DFT results

At the LAK level, ThTiB₄ [Cmmm] (remark: doubtful: it includes the strain energy of another functional's geometry) shows a formation energy of -0.70 eV/atom.
According to DFT (PBE), GaAlO₃ [R3] has an energy relative to the R3c order of 5.346 meV/atom.